Si dangling bond (backed by three O) with added S near the interface of SiO2 on Si0.75Ge0.25(110) strained to Si, 4.3 angstroms inside the SiO$_2$ (amorphous) from interface 2; DFT-r2SCAN (remark: one site in one model; the site was built around H, so may be tight; a lower structure may be missing; not checked against measurements); passivation reaction energy (negative if exothermic) exchanging atoms with orthorhombic S8 (Fermi level at mid-gap of Si0.75Ge0.25) -0.91 eV; passivation reaction energy (negative if exothermic) from H2S, releasing H2 (Fermi level at mid-gap of Si0.75Ge0.25) -0.63 eV
complex of added sulfur and a trivalent silicon center (back-bonded to three C) near the interface in SiO$_2$-covered polar-face 4H-SiC, d = 0.8 Å into 4H-SiC, interface 1: SiO$_2$/Si-face 4H-SiC(0001); DFT-HSE06 (remark: one site in one model; the site was built around H, so may be tight; a lower structure may be missing; the passivant also bonds to other atoms; not checked against measurements); passivation reaction energy (negative if exothermic) exchanging atoms with orthorhombic S8 (Fermi level at mid-gap of 4H-SiC) 0.24 eV; passivation reaction energy (negative if exothermic) from H2S, releasing H2 (Fermi level at mid-gap of 4H-SiC) 0.66 eV
SiO$_2$ on a Si(001) substrate (model #3), Si dangling bond (backed by three Si, a centre of the Pb family) with added S near the interface, 0.9 angstroms inside the silicon from interface 1; HISS (remark: one site in one model; the site was built around H, so may be tight; a lower structure may be missing; the passivant also bonds to other atoms; its rebonding leaves an atom further out short of a bond; not checked against measurements); passivation reaction energy (negative if exothermic) exchanging atoms with orthorhombic S8 (Fermi level at mid-gap of Si) -1.29 eV; reaction energy of passivation by H$_2$S with H$_2$ released (negative if exothermic), E$_F$ at mid-gap of Si -0.79 eV
an O vacancy with added S near the interface of SiO2 on Si0.5Ge0.5(001) strained to Si, 0.3 Å into the Si0.5Ge0.5 from interface 1; DFT-r2SCAN (remark: one site in one model; not checked against measurements); passivation reaction energy (negative if exothermic) exchanging atoms with orthorhombic S8 (Fermi level at mid-gap of Si0.5Ge0.5) -1.98 eV; passivation reaction energy (negative if exothermic) from H2S, releasing H2 (Fermi level at mid-gap of Si0.5Ge0.5) -1.69 eV
As dangling bond backed by one each of As, Ga and In, with an S atom added, near the interface of Al$_2$O$_3$ on As-terminated In$_{0.5}$Ga$_{0.5}$As(001), top interface Al$_2$O$_3$/In$_{0.5}$Ga$_{0.5}$As(001) with As termination, no. 1, 0.9 Å on the In$_{0.5}$Ga$_{0.5}$As side; HISS (remark: one site in one model; the site was built around H, so may be tight; a lower structure may be missing; the passivant also bonds to other atoms; not checked against measurements); passivation reaction energy (negative if exothermic) exchanging atoms with orthorhombic S8 (Fermi level at mid-gap of In0.5Ga0.5As) -1.09 eV; passivation reaction energy (negative if exothermic) from H2S, releasing H2 (Fermi level at mid-gap of In0.5Ga0.5As) -0.60 eV
S-decorated V_O near the interface between the (001) face of monoclinic HfO$_2$ and amorphous SiO$_2$, 0.2 Å inside the m-HfO$_2$ layer, measured from interface 1; DFT-HSE06 (remark: one site in one model; the defect moves or rebonds away from this site; not checked against measurements); passivation reaction energy (negative if exothermic) exchanging atoms with orthorhombic S8 (Fermi level at mid-gap of monoclinic HfO2) 1.31 eV; passivation reaction energy (negative if exothermic) from H2S, releasing H2 (Fermi level at mid-gap of monoclinic HfO2) 1.74 eV